DFT results

* ScCoRuSi in F-43m, #216: DFT-HSE06 calculated smallest direct band-gap energy Eg,dir 0.15 eV, calculated SOC-corrected band gap 0.09 eV, calculated spin-orbit-corrected direct band-gap energy 0.09 eV
* C5H5N2NaO4 in P-1, #2: r2SCAN+rVV10 stiffness coefficient c11 26.8 GPa, stiffness coefficient c12 14.1 GPa, stiffness coefficient c13 7.7 GPa, stiffness coefficient c22 36.3 GPa, stiffness coefficient c23 21.6 GPa, stiffness coefficient c33 74.0 GPa